Calculated properties

Task: estimate the r2SCAN result for Nb2Au (Fmmm).
Answer: average Nb Bader charge 0.44 e and average Au Bader charge -0.88 e

Task: estimate the r2SCAN result for Nb$_{3}$AlC (Cmcm, no. 63).
Answer: average Nb Bader charge 0.79 e, average Al Bader charge -0.47 e and average C Bader charge -1.90 e

Task: estimate the r2SCAN result for La$_{2}$MgAl$_{2}$ (Cmmm, no. 65).
Answer: average La Bader charge 1.06 e, average Mg Bader charge -0.04 e and average Al Bader charge -1.04 e

Task: estimate the r2SCAN result for MgPdSn$_{2}$ (P2$_{1}$/m, no. 11).
Answer: average Mg Bader charge 1.53 e, average Pd Bader charge -1.32 e and average Sn Bader charge -0.11 e

Task: estimate the r2SCAN result for TaVMoRu (P4mm).
Answer: average Ta Bader charge 0.92 e, average V Bader charge 0.89 e, average Mo Bader charge -0.58 e and average Ru Bader charge -1.23 e

Task: estimate the r2SCAN result for MoFeNi$_{6}$ (P4/mmm, no. 123).
Answer: average Mo Bader charge 0.75 e, average Fe Bader charge 0.54 e and average Ni Bader charge -0.21 e

Task: estimate the r2SCAN result for YCu$_{2}$AlSi (I4mm, no. 107).
Answer: average Y Bader charge 1.68 e, average Cu Bader charge -0.91 e, average Al Bader charge 1.17 e and average Si Bader charge -1.03 e

Q: What does r2SCAN+U give for NaTiVCl$_{6}$ (C2/c, no. 15)?
A: The average Na Bader charge is 0.90 e, the average Ti Bader charge is 1.93 e, the average V Bader charge is 1.47 e and the average Cl Bader charge is -0.72 e.

Q: What does r2SCAN give for ThTl$_{3}$ (Pm$\bar{3}$m, no. 221)?
A: The average Th Bader charge is 1.55 e and the average Tl Bader charge is -0.52 e.

Task: estimate the r2SCAN result for Ca$_{6}$Si$_{2}$O (P2$_{1}$/c, no. 14).
Answer: average Ca Bader charge 1.29 e, average Si Bader charge -2.60 e and average O Bader charge -1.57 e

Q: What does r2SCAN+U give for K3NaPu2O9 (P-3m1)?
A: The average K Bader charge is 0.87 e, the average Na Bader charge is 0.89 e, the average Pu Bader charge is 2.73 e and the average O Bader charge is -0.99 e.

Q: What does r2SCAN+rVV10 give for CsRbPtH$_{2}$ (R3m, no. 160)?
A: The average Cs Bader charge is 0.74 e, the average Rb Bader charge is 0.79 e, the average Pt Bader charge is -0.73 e and the average H Bader charge is -0.40 e.